r2SCAN+rVV10 gives the band of the rock of CH3 bonded to C (mixed with the bend of CH bonded to two C and three Mo; bend of CH bonded to two C, Mo and Pt; one mode per cell) at the reacting site after the step Pt(MeCp)Me3 → Pt(MeCp)Me2* + Me* on bare Mo(110) (1.1 nm² cell) (remark: other bonds also changed, which the equation doesn't show; the product may have lower forms) a relative weight of the specified vibration in the band of 48 %. r2SCAN+rVV10 predicts that the band of the skeletal bend at CH bonded to two C (the 3rd highest in wavenumber of 4 such; one mode per cell) at the reacting site after the step O-H* + SiPh(OMe)3 → O-SiPh(OMe)2* + MeOH on hydroxylated (0001) surface of α-Al2O3 at a bridging OH coverage of 15.3 nm⁻² (1.4 nm² cell) (remark: the product may have lower forms) has a relative weight of the specified vibration in the band of 59 %. r2SCAN+rVV10 predicts that the band of the skeletal bend at CH bonded to two C and Ru (mixed with the antisymmetric Ru-C stretch of CH bonded to two C and Ru; one mode per cell) at the reacting site after the step O-H* + Ru(EtCp)(dmpd) → O-Ru(EtCp)* + Hdmpd (dmpd = 2,4-dimethylpentadienyl) on hydroxylated m-HfO2(-111) with 2.3 terminal and 2.3 bridging OH groups per nm² (1.3 nm² cell) (remark: the product may have lower forms) has a relative weight of the specified vibration in the band of 50 %. r2SCAN+rVV10 predicts that the band of the bend of OH bonded to two La (mixed with the bend of OH bonded to three La; the 3rd highest in wavenumber of 3 such; one mode per cell) at the reacting site before the step O-H* + MoO2Cl2 → O-MoO2Cl* + HCl on hydroxylated (0001) surface of hexagonal La2O3 with 10.0 OH groups per square nanometer (1.2 nm² cell) (remark: one of several forms of this termination) has a relative weight of the specified vibration in the band of 80 %. r2SCAN+rVV10 predicts that the band of the bend of OH bonded to Hf and Zr (the lower in wavenumber of 2 such; one mode per cell) at the reacting site after the step Hf-O-H* + Zr(NMe2)4 → Hf-O-Zr(NMe2)3* + HNMe2 (earlier: HfCl4 binds at O-H and loses Cl as HCl, then H2O replaces the grafted group's Cl with OH, releasing HCl (three times)) on (101)-oriented alpha-cristobalite SiO2 with 4.9 Q3 Si-OH surface sites per nm² (1.6 nm² cell) (remark: the product may have lower forms) has a relative weight of the specified vibration in the band of 79 %. r2SCAN+rVV10 gives the band of the symmetric Mo-Cl stretch of Cl bonded to Mo (mixed with the motion of the slab's own bonds; one mode per cell) at the reacting site after the step Si-H* + MoCl5 → Si-MoCl4* + HCl on Si(100)-(2×1), with one H on each dimer atom (1.2 nm² cell) (remark: the product may have lower forms; less sure, as it couples to atoms that were held) a relative weight of the specified vibration in the band of 69 %. r2SCAN+rVV10 predicts that the band of the bend of CH bonded to two C and Ir (mixed with the C-C stretch of CH bonded to two C and Ir; the 3rd highest in wavenumber of 5 such; 2 modes per cell) at the reacting site before the step C5H5* + H* → CpH (earlier: CpH dissociates at a bond to H) on bare Ir(111) (1.0 nm² cell) has a relative weight of the specified vibration in the band of 78 %. r2SCAN+rVV10 gives the band of the in-plane vibration of H bonded to three Ru (mixed with the up-and-down vibration of H bonded to three Ru; the higher in wavenumber of 2 such; one mode per cell) at the reacting site before the step SiH3* → SiH2* + H* (earlier: SiH4 dissociates at its bond to H) on clean Ru(0001) (1.0 nm² cell) (remark: other bonds also changed, which the equation doesn't show) a relative weight of the specified vibration in the band of 76 %.